Simulation summary

Within r2SCAN+rVV10, H2 adsorbed on TiN(111), with a full layer of O in the places of the next N, and H on one O in three, carrying the product of O-H* + Ru(tmm)(CO)3 → O-Ru(CO)3(tmm·H)* (0.93 nm² cell) (remark: not checked against measurements; the precursor's own reaction is doubtful; the reference surface relaxed to a lower form) is found to have a molecular adsorption energy (negative if bound) of -0.10 eV.

The reaction [C5H14NSi]* + ZrCp(NMe2)3 → NMe2* + [C5H14NSi]Zr(C5H5)(NMe2)2* (ZrCp(NMe2)3 = (cyclopentadienyl)tris(dimethylamido)zirconium) at a full inhibitor layer of (dimethylamino)trimethylsilane (bound by SiMe3(NMe2) → SiC5H14N* + ½ H2; 2.0 per nm²) on bare (110) face of tungsten (1.48 nm² cell, gas at 10 Pa) was studied in transition-state theory on optB88-vdW//r2SCAN+rVV10 (remark: not checked against measurements; from a constrained structure, not a true saddle; with estimated vibrations), where its log10 of the rate constant of the reaction from the adsorbed state in s⁻¹ (250 °C) equals -21.1.

The reaction O-[C4H12NSi]* + MoO2Cl2 → O-MoOCl2(O[C4H12NSi])* at a full inhibitor layer of bis(dimethylamino)dimethylsilane (bound by SiMe2(NMe2)2 + H* → SiC4H12N* + C2H7N; 1.7 per nm²) on amorphous HfO2 with 6.7 OH per 100 Å² of surface (1.19 nm² cell, gas at 10 Pa) was studied in transition-state theory on r2SCAN+rVV10 (remark: not checked against measurements; an unconfirmed saddle; one patch of a glass that a learned potential made; the product can fall back, so it assumes a further step that takes 1 s; with estimated vibrations), where its log10 of the net rate per site in s⁻¹, ignoring competing reactions (250 °C) equals -11.0, its log10 of the net rate per site in s⁻¹, ignoring competing reactions (400 °C) equals -7.3 and its log10 of the net rate per site in s⁻¹, ignoring competing reactions (550 °C) equals -7.3.

The reaction C4H7O2* + H2O → nPrCOOH + OH* at a full inhibitor layer of butanoic acid (bound by nPrCOOH + NH2* → C4H7O2* + NH3; 4.3 per nm²) on NH2/NH-terminated amorphous Si3N4 (4.3 NH2/nm², 4.3 NH/nm²) (1.16 nm² cell) was studied in r2SCAN+rVV10 (remark: this method missed its lab check on layers' densities and losses; a higher saddle may lie on the way; a lower path may exist; an unconfirmed saddle; its edge-sharing tetrahedra may be unusually reactive; one patch of a glass that a learned potential made; the slab has a lower form), where its activation barrier (from the adsorbed state) equals 0.93 eV and its transition-state energy (relative to the separated reactants) equals 0.24 eV.

The reaction Co(CO)3(NO) → Co(CO)3* + NO* at a full inhibitor layer of butanethiol (bound by BuSH → C4H9S* + ½ H2; 6.1 per nm²) on bare Cu(111) (1.48 nm² cell) was studied in rev-vdW-DF2//r2SCAN+rVV10 (remark: not checked against measurements; from a constrained structure, not a true saddle; the inhibitors move aside, over an unknown barrier), where its transition-state energy (relative to the separated reactants) equals 3.29 eV, its activation barrier (from the adsorbed state) equals 3.58 eV and its shift of the transition-state energy by the inhibitor (inhibited less uninhibited surface, each at its best site) equals 3.48 eV.

The reaction O-H* + Hf(NMe2)4 → O-Hf(NMe2)3* + HNMe2 (Hf(NMe2)4 = tetrakis(dimethylamido)hafnium) at a full inhibitor layer of aniline (bound by aniline → C6H6N* + H*; 1.4 per nm²) on dried a-SiO2 with strained, exposed Si sites and 1.4 free OH/nm² (1.45 nm² cell, gas at 10 Pa) was studied in transition-state theory on rev-vdW-DF2//r2SCAN+rVV10 (remark: not checked against measurements; from a constrained structure, not a true saddle; one patch of a glass that a learned potential made; the slab has a lower form; with estimated vibrations), where its log10 of the net rate per site in s⁻¹, ignoring competing reactions (150 °C) equals 4.1, its log10 of the net rate per site in s⁻¹, ignoring competing reactions (250 °C) equals 3.0 and its log10 of the net rate per site in s⁻¹, ignoring competing reactions (350 °C) equals 1.7.

Within transition-state theory on rev-vdW-DF2//r2SCAN+rVV10, the reaction Si-H* + Si3H8 → Si-SiH3* + SiH3(SiH3) on Si(110), with one H on each top Si atom (1.25 nm² cell, gas at 10 Pa) (remark: this method missed its lab check on sticking probabilities) is found to have a log10 of the net rate per site in s⁻¹, ignoring competing reactions (150 °C) of -24.2, a log10 of the net rate per site in s⁻¹, ignoring competing reactions (250 °C) of -19.7, a log10 of the net rate per site in s⁻¹, ignoring competing reactions (350 °C) of -16.6 and a log10 of the net rate per site in s⁻¹, ignoring competing reactions (450 °C) of -14.3.

The reaction SiH2(NEt2)2 → SiH(NEt2)2* + H* (SiH2(NEt2)2 = bis(diethylamino)silane) at a full inhibitor layer of butanethiol (bound by BuSH → C4H9S* + ½ H2; 5.7 per nm²), less one molecule per cell, on bare Ru(0001) (1.57 nm² cell, gas at 10 Pa) was studied in transition-state theory on r2SCAN+rVV10 (remark: not checked against measurements; an unconfirmed saddle; with estimated vibrations), where its Arrhenius activation energy of the reaction from the adsorbed state (250 °C) equals 0.79 eV, its log10 of the prefactor of the reaction from the adsorbed state in s⁻¹ (250 °C) equals 11.4, its log10 of the rate constant of the reaction from the adsorbed state in s⁻¹ (250 °C) equals 3.8, its log10 of the reverse rate constant in s⁻¹ (250 °C) equals 10.7 and its log10 of the reaction probability per collision (250 °C) equals -10.1.

The reaction Hf(NMe2)4 → C8H23HfN4* + H* (by C-H scission; Hf(NMe2)4 = tetrakis(dimethylamido)hafnium) on clean CoSi2(111) whose top three atomic planes are Si, Co and Si, in that order (1.10 nm² cell, gas at 10 Pa) was studied in transition-state theory on rev-vdW-DF2//r2SCAN+rVV10 (remark: this method missed its lab check on sticking probabilities), where its log10 of the reverse rate constant in s⁻¹ (250 °C) equals 10.0.